DFT results

1. trigonal C2Cl2Zr3 (#164): r2SCAN, for the best-conducting or the mean polarisation lowest plasmon energy ħω_p (highest-conductivity or averaged polarization) 1.92 eV